{"formula": "MgCd4Se5", "sg": "R3m", "xc": "r2SCAN meta-GGA", "ordinary index of refraction no (E ⊥ c)": 2.447, "refractive index for light polarized along the c axis": 2.424}
{"formula": "Ba4Bi2O", "sg": "I4mm", "xc": "r2SCAN and r2SCAN+rVV10", "ordinary index of refraction no (E ⊥ c)": 3.007, "refractive index for light polarized along the c axis": 2.902}
{"formula": "K5Pr4Si4O16F", "sg": "I-4", "xc": "r2SCAN meta-GGA", "ordinary index of refraction no (E ⊥ c)": 1.755, "refractive index for light polarized along the c axis": 1.760}
{"formula": "BaAl4Se7", "sg": "Pc", "xc": "r2SCAN and r2SCAN+rVV10", "refractive index for polarisation parallel to the b-axis": 2.291, "refractive index for light polarized at θ = 1° from z and φ = 180° from x": 2.298, "n (E ∥ a)": 2.335}
{"formula": "BaSrMgP2", "sg": "Cmc21", "xc": "r2SCAN and r2SCAN+rVV10", "n (E ∥ a)": 2.743, "refractive index for polarisation parallel to the b-axis": 2.661, "refractive index for light polarized along the c axis": 2.737}
{"formula": "Mg3MoN4", "sg": "Pmn2_1", "xc": "r2SCAN meta-GGA", "n (E ∥ a)": 2.217, "refractive index for polarisation parallel to the b-axis": 2.163, "refractive index for light polarized along the c axis": 2.245}
{"formula": "Ca4GeS5", "sg": "I4", "xc": "r2SCAN meta-GGA", "ordinary index of refraction no (E ⊥ c)": 2.386, "refractive index for light polarized along the c axis": 2.373}
{"formula": "CuAl5Se8", "sg": "C2", "xc": "r2SCAN meta-GGA", "refractive index for light polarized at θ = 21° from z and φ = 180° from x": 2.423, "refractive index for light polarized at θ = 69° from z and φ = 0° from x": 2.432, "refractive index for polarisation parallel to the b-axis": 2.435}
{"formula": "chalcopyrite cadmium tin diphosphide", "sg": "I-42d", "xc": "r2SCAN and r2SCAN+rVV10", "ordinary index of refraction no (E ⊥ c)": 3.243, "refractive index for light polarized along the c axis": 3.288, "observed": "refractive index = 3.1 (chalcopyrite, at 1600 nm, in the basal plane), refractive index = 3.1 (chalcopyrite, at 1600 nm)"}
{"formula": "Tl3AsS3", "sg": "R3m", "xc": "r2SCAN and r2SCAN+rVV10", "ordinary index of refraction no (E ⊥ c)": 3.060, "refractive index for light polarized along the c axis": 2.853}
{"formula": "Mg3HgS4", "sg": "Pmn2_1", "xc": "r2SCAN meta-GGA", "n (E ∥ a)": 2.131, "refractive index for polarisation parallel to the b-axis": 2.108, "refractive index for light polarized along the c axis": 2.137}
{"formula": "CaZn2Si2O7·H2O", "sg": "Aea2", "xc": "r2SCAN meta-GGA", "n (E ∥ a)": 1.681, "refractive index for polarisation parallel to the b-axis": 1.681, "refractive index for light polarized along the c axis": 1.689, "observed": "CaZn2Si2O7(H2O) (junitoite): refractive index = 1.664 (at 589 nm)"}
{"formula": "C6H4Cu2N2S2", "sg": "Ama2", "xc": "r2SCAN meta-GGA", "n (E ∥ a)": 1.887, "refractive index for polarisation parallel to the b-axis": 1.932, "refractive index for light polarized along the c axis": 2.440}
{"formula": "Zn3BeSe4", "sg": "I-42m", "xc": "r2SCAN meta-GGA", "ordinary index of refraction no (E ⊥ c)": 2.491, "refractive index for light polarized along the c axis": 2.478}
{"formula": "CuZn2GaS4", "sg": "I-42m", "xc": "r2SCAN meta-GGA", "ordinary index of refraction no (E ⊥ c)": 2.517, "refractive index for light polarized along the c axis": 2.490}
{"formula": "Ag3PdF7", "sg": "Cm", "xc": "r2SCAN meta-GGA", "refractive index for polarisation parallel to the b-axis": 2.122, "refractive index for light polarized at θ = 43° from z and φ = 180° from x": 2.179, "refractive index for light polarized at θ = 47° from z and φ = 0° from x": 3.115}
{"formula": "Rb2Se3", "sg": "Cmc21", "xc": "r2SCAN meta-GGA", "n (E ∥ a)": 2.575, "refractive index for polarisation parallel to the b-axis": 1.867, "refractive index for light polarized along the c axis": 2.265}
{"formula": "Dy3CuGeS7", "sg": "P6_3", "xc": "r2SCAN meta-GGA", "ordinary index of refraction no (E ⊥ c)": 2.683, "refractive index for light polarized along the c axis": 2.643}
{"formula": "Mg2ScNbO6", "sg": "R3", "xc": "r2SCAN meta-GGA", "ordinary index of refraction no (E ⊥ c)": 2.062, "refractive index for light polarized along the c axis": 2.020}
{"formula": "BaAl2Si3O4N4", "sg": "Cmc2_1", "xc": "r2SCAN meta-GGA", "n (E ∥ a)": 1.822, "refractive index for polarisation parallel to the b-axis": 1.756, "refractive index for light polarized along the c axis": 1.804}
{"formula": "BiInSe3", "sg": "Cmc21", "xc": "r2SCAN and r2SCAN+rVV10", "n (E ∥ a)": 3.434, "refractive index for polarisation parallel to the b-axis": 2.898, "refractive index for light polarized along the c axis": 3.271}
{"formula": "SrCaMgP2", "sg": "Cmc2_1", "xc": "r2SCAN and r2SCAN+rVV10", "n (E ∥ a)": 2.671, "refractive index for polarisation parallel to the b-axis": 2.650, "refractive index for light polarized along the c axis": 2.665}
{"formula": "Ag2MgGeO4", "sg": "I-4", "xc": "r2SCAN meta-GGA", "ordinary index of refraction no (E ⊥ c)": 2.048, "refractive index for light polarized along the c axis": 2.000}
{"formula": "Y3Ge6N11", "sg": "P4bm", "xc": "r2SCAN meta-GGA", "ordinary index of refraction no (E ⊥ c)": 2.315, "refractive index for light polarized along the c axis": 2.307}
{"formula": "Mg2SnSiP4", "sg": "I-4", "xc": "r2SCAN meta-GGA", "ordinary index of refraction no (E ⊥ c)": 2.791, "refractive index for light polarized along the c axis": 2.882}
{"formula": "Ag2CdSiS4", "sg": "Pmn2_1", "xc": "r2SCAN meta-GGA", "n (E ∥ a)": 2.361, "refractive index for polarisation parallel to the b-axis": 2.401, "refractive index for light polarized along the c axis": 2.446}
{"formula": "MgHgTe2", "sg": "P-4m2", "xc": "r2SCAN meta-GGA", "ordinary index of refraction no (E ⊥ c)": 2.844, "refractive index for light polarized along the c axis": 2.751}
{"formula": "BaSr11Al4O16F4", "sg": "P422", "xc": "r2SCAN meta-GGA", "ordinary index of refraction no (E ⊥ c)": 1.799, "refractive index for light polarized along the c axis": 1.787}
{"formula": "Hf7TiO16", "sg": "P1", "xc": "r2SCAN meta-GGA", "refractive index for light polarized at θ = 3° from z and φ = 144° from x": 2.195, "refractive index for light polarized at θ = 87° from z and φ = −49° from x": 2.214, "refractive index for light polarized at θ = 89° from z and φ = 41° from x": 2.257}
{"formula": "molybdic anhydride", "sg": "P6_3", "xc": "r2SCAN meta-GGA", "ordinary index of refraction no (E ⊥ c)": 2.409, "refractive index for light polarized along the c axis": 2.304, "observed": "MoO3 (Pnma): refractive index = 2.3"}
{"formula": "BaBiO2(NO3)", "sg": "Cm", "xc": "r2SCAN meta-GGA", "refractive index for light polarized at θ = 1° from z and φ = 0° from x": 1.797, "refractive index for polarisation parallel to the b-axis": 1.812, "n (E ∥ a)": 1.907}
{"formula": "magnesium selenide", "sg": "R3m", "xc": "r2SCAN meta-GGA", "ordinary index of refraction no (E ⊥ c)": 2.054, "refractive index for light polarized along the c axis": 2.070, "observed": "MgSe (halite type, Fm-3m): refractive index = 2.48 (at 589 nm); MgSe (rock salt, Fm-3m): refractive index = 2.44 (at 589 nm)"}